First-principles data

With r2SCAN meta-GGA, we obtain for Ga5Ru6Ta (space group Cmmm) an elastic stiffness C11 of 385 GPa, an elastic stiffness C12 of 151 GPa, an elastic stiffness C13 of 172 GPa, an elastic stiffness C22 of 393 GPa, an elastic stiffness C23 of 172 GPa and an elastic stiffness C33 of 370 GPa.
Calculations on Na4SeO5 (space group P-1) with r2SCAN meta-GGA yield a Se–O nearest-neighbor distance of 1.71 Å and a Na–O nearest-neighbor distance of 2.25 Å.
With r2SCAN meta-GGA, we obtain for Fe7V6 (space group R-3m) a D(EF) of 0.86 per eV per atom.
With r2SCAN meta-GGA, we obtain for Zn2P2S7 (space group C2) an electron effective mass m* of 1.00 m_e.